Simulation summary

compound, symmetry, system, theory, remark, result
Al1 Lu2 Mg1, Fm-3m, -, vdW-DF-cx, -, N(E) within ~0.2 eV of E_F 0.550 states/eV per atom; mean Fermi speed 4.335 10⁵ m/s
Hf3 S1 Se5, R3, biaxially strained by +0.5% in the (0001) plane, optB88-vdW, -, cell volume per atom 25.4 Å³/atom
Ga6 Se2 Te7, C2/m, -, rev-vdW-DF2, -, E_f -0.23 eV atom⁻¹
C1 Hf1 Mo2 N3 Ti1, P3m1, uniaxial strain ∥ [1-100]: +3.6%, revTPSS, -, cell volume per atom 10.7 Å³/atom
ordered Hf₀.₅Zr₀.₂₅Ti₀.₂₅NBr, -, "isolated sheet, strained +0.75% along both in-plane axes", r2SCAN meta-GGA, doubtful, CBM depth below vacuum 5.02 eV
Bi1 N2 Sb1 Sr6, Fm-3m, -, DFT (PBE), -, G_VRH 37.38 GPa; VRH Young's modulus 87.70 GPa; c11 96.02 GPa; c12 19.04 GPa; c44 36.66 GPa
Mg6 S1 Se1 Te4, C222, -, r2SCAN meta-GGA, -, cell volume per atom 30.3 Å³/atom
C4 Ta2 Ti1 V1, P2/m, biaxially strained by +2% in the (001) plane, DFT (PBE), -, cell volume per atom 10.7 Å³/atom
hexagonal close-packed tantalum, -, -, DFT (PBE), -, N(E) within ~0.2 eV of E_F 1.287 states/eV per atom; mean Fermi speed 4.816 10⁵ m/s
Cr1 Sc1 Si1, Amm2, -, DFT (PBE), -, lattice parameter along the a axis 3.719 Å; b-axis length 11.72 Å; cell parameter along the c axis 6.750 Å
B2 Fe3 Mn1, Fmm2, -, DFT (PBE), -, N(E) within ~0.2 eV of E_F 0.735 states/eV per atom; spin polarization near E_F -9.27 %; highest spin moment of any atom 1.896 Bohr magnetons
C3 Ge4 Pb3 Si4, R3m, in the Sn₃Si₄C₃Ge₄ lattice, DFT-LDA, -, N(E) within ~0.4 eV of E_F 0.293 states/eV per atom